Within DFT-r2SCAN, NbNaO3 in Fd-3m is found to have a shear modulus μ of 76 GPa and a Young's modulus E of 186 GPa. PdSbO4 in P21/c was studied in DFT-r2SCAN, where its shear modulus μ equals 60 GPa and its Young's modulus E equals 163 GPa. Ho2Pt in I4/mcm was studied in DFT-r2SCAN, where its shear modulus μ equals 18 GPa and its Young's modulus E equals 50 GPa. La3GeTe2 in P-3m1 was studied in r2SCAN+D4, where its shear modulus μ equals 32 GPa and its Young's modulus E equals 81 GPa. CuMgBeAlS4 in Pc was studied in DFT-r2SCAN, where its shear modulus μ equals 36 GPa and its Young's modulus E equals 93 GPa. Within r2SCAN+rVV10, Al4SrK2Si4 in I4/mmm is found to have a shear modulus μ of 23 GPa and a Young's modulus E of 57 GPa. Within DFT-r2SCAN, PdIn in Pm-3m is found to have a shear modulus μ of 35 GPa and a Young's modulus E of 97 GPa. Within DFT-r2SCAN, Ti3Si2 in P63mc is found to have a shear modulus μ of 99 GPa and a Young's modulus E of 242 GPa. Within DFT-r2SCAN, Mn12BP23 in P1 is found to have a shear modulus μ of 107 GPa and a Young's modulus E of 247 GPa. Sn5PbPt3 in P4/nmm was studied in DFT-r2SCAN, where its shear modulus μ equals 23 GPa and its Young's modulus E equals 64 GPa. Within DFT-r2SCAN, LiBeVO4 in I-4 is found to have a shear modulus μ of 43 GPa and a Young's modulus E of 104 GPa. Ag8Ru8O27 in P-4m2 was studied in r2SCAN+U, where its shear modulus μ equals 81 GPa and its Young's modulus E equals 205 GPa. Cu2Si2O5 in C2 was studied in r2SCAN+U+rVV10, where its shear modulus μ equals 18 GPa and its Young's modulus E equals 41 GPa. Within r2SCAN+rVV10, Re2PdZn2TeO14 in P-31c is found to have a shear modulus μ of 34 GPa and a Young's modulus E of 85 GPa. TaTi4RbO2N4 in P63/mmc was studied in r2SCAN+rVV10, where its shear modulus μ equals 142 GPa and its Young's modulus E equals 352 GPa. Within DFT-r2SCAN, Lu2Co3O7 in Pnnm is found to have a shear modulus μ of 67 GPa and a Young's modulus E of 176 GPa. IrRuF6 in R-3 was studied in DFT-r2SCAN, where its shear modulus μ equals 31 GPa and its Young's modulus E equals 79 GPa. Within DFT-r2SCAN, M-NbGdO4 is found to have a shear modulus μ of 59 GPa and a Young's modulus E of 156 GPa. CaLi4O in I4/mmm was studied in DFT-r2SCAN, where its shear modulus μ equals 14 GPa and its Young's modulus E equals 34 GPa. Si39C41 in C2 was studied in DFT-r2SCAN, where its shear modulus μ equals 205 GPa and its Young's modulus E equals 475 GPa. NaGdOs3Si3 in P4/nmm was studied in DFT-r2SCAN, where its shear modulus μ equals 55 GPa and its Young's modulus E equals 140 GPa. Within DFT-r2SCAN, Hf3ZrAsN4Te in P3m1 is found to have a shear modulus μ of 63 GPa and a Young's modulus E of 165 GPa. Sr27O26Te in Fm-3m was studied in DFT-r2SCAN, where its shear modulus μ equals 54 GPa and its Young's modulus E equals 134 GPa. MoGa6Al7Sb6As7O in P1 was studied in r2SCAN+rVV10, where its shear modulus μ equals 31 GPa and its Young's modulus E equals 78 GPa. GeTe2 in P-3m1 was studied in r2SCAN+rVV10, where its shear modulus μ equals 10 GPa and its Young's modulus E equals 28 GPa. Within DFT-r2SCAN, Sm9Si2As8 in R-3m is found to have a shear modulus μ of 51 GPa and a Young's modulus E of 126 GPa. Within DFT-PBEsol, Y2NiSi3 in Fddd is found to have a shear modulus μ of 80 GPa and a Young's modulus E of 194 GPa. Within r2SCAN+rVV10, Fr2HgO2 in I4/mmm is found to have a shear modulus μ of 9 GPa and a Young's modulus E of 25 GPa. Within DFT-r2SCAN, Nb5Si3 in I4/mcm is found to have a shear modulus μ of 135 GPa and a Young's modulus E of 332 GPa. In the lab, it shows a Young's modulus of 330 GPa. Within DFT-r2SCAN, HfPd4PtPb2 in I4/mmm is found to have a shear modulus μ of 20 GPa and a Young's modulus E of 55 GPa. Li2MgMn3O8 in P4332 was studied in DFT-r2SCAN, where its shear modulus μ equals 79 GPa and its Young's modulus E equals 198 GPa. Within DFT-r2SCAN, Ba2LaCu2TaO9 in P4/mmm is found to have a shear modulus μ of 96 GPa and a Young's modulus E of 239 GPa.